bismuth bromide (BiBr3) in C2/m was studied in r2SCAN+rVV10, where its electron effective mass me* along the b direction equals 0.51 m₀, its electron m* at 6° relative to the a axis equals 0.53 m₀ and its electron m* at 6° relative to the a–b plane normal equals 3.5 m₀.
Within r2SCAN meta-GGA, Li3CuNb4O12 in P1 is found to have a me* (9° from [011]) of 1.5 m₀, an electron m* at 8° relative to the a axis of 3.0 m₀ and a me* (12° from [01−1]) of 3.5 m₀.